| formula | space group | functional | remark | result | observed |
|---|---|---|---|---|---|
| Ba2ZnMoO6 | Fm-3m | r2SCANh | - | mean atomic volume 13.2 A^3/atom | - |
| CeFe2AsN | Cmcm, No. 63 | r²SCAN | - | crystal density 7.80 g/cm³; energy relative to the most stable decomposition products -7 meV/atom; atomization energy per atom 5.00 eV/atom; N(EF) 0.61 per eV per atom | - |
| KMgCoH6 | C2/m, No. 12 | GGA-PBE | - | mean atomic volume 13.8 A^3/atom | - |
| Ba2LaBiO6 | C2/m, No. 12 | GGA-PBE | - | crystal density 6.84 g/cm³; atomization energy per atom 5.29 eV/atom | - |
| AlO2H | Pnnm, No. 58 | GGA-PBE | - | crystal density 3.51 g/cm³; energy relative to the most stable decomposition products 49 meV/atom; atomization energy per atom 5.22 eV/atom | AlO2H (phase not stated): density 3.01 g/cm³ |
| lithium metahafnate | C2/c, No. 15 | r²SCAN | - | crystal density 6.69 g/cm³; energy relative to the most stable decomposition products -23 meV/atom; atomization energy per atom 6.01 eV/atom | Li2HfO3 (Cc): density 6.54 g/cm³ (directly measured, not X-ray density) |
| CaMgGe | Pnma, No. 62 | HSE | - | theoretical Eg^dir 0.37 eV; crystal density 3.25 g/cm³; energy relative to the most stable decomposition products -129 meV/atom | - |
| ZnMnCl4 | P2/m, No. 10 | r2SCAN+U+rVV10 | - | E_form -1.48 eV/atom | - |
| Na4WO5 | I4, No. 79 | r²SCAN | - | mean atomic volume 12.3 A^3/atom | - |
| Cs3VS4 | I-43m, No. 217 | GGA-PBE | - | crystal density 3.22 g/cm³; energy relative to the most stable decomposition products 67 meV/atom; atomization energy per atom 3.64 eV/atom | - |
| germanium(IV) oxide | P-3m1, No. 164 | r2SCAN+rVV10 | - | net magnetization 0.00 Bohr magnetons per atom | - |
| Sc2NiAl3 | P63/mmc | r²SCAN | the magnetic order is undecided | max. atomic moment 0.26 Bohr magnetons; magnetization 0.11 T; magnitude of the spin polarisation of the Fermi-level density of states 34 %; ferromagnetic stabilization energy relative to the lowest competing magnetic order 0.0 meV per magnetic atom | - |
| Cs2NaVF6 | R-3m, No. 166 | r²SCAN | - | crystal density 4.39 g/cm³; energy relative to the most stable decomposition products -28 meV/atom; atomization energy per atom 4.45 eV/atom | - |
| rhombohedral vanadium(III) iodide | R-3, No. 148 | r2SCAN+rVV10 | - | mean atomic volume 35.0 A^3/atom | - |
| cadmium tellurate | I41md, No. 109 | r2SCAN+rVV10 | - | theoretical band gap 0.00 eV | - |
| Heusler ScPt2Sn | - | GGA-PBE | - | net magnetization 0.00 Bohr magnetons per atom | - |